Calculated properties

Q: What does HSE06 give for strontium metatantalate (P-31m)?
A: The net magnetization is 0.00 μB/atom.

Task: estimate the PBEsol result for Hf3RhO (Cmcm).
Answer: net magnetization 0.00 μB/atom

Q: What does r2SCAN+rVV10 give for HgPt2Se3 (P-3m1)?
A: The net magnetization is 0.00 μB/atom.

Task: estimate the r2SCAN+D4 result for platinum disulphide (R-3m).
Answer: net magnetization 0.00 μB/atom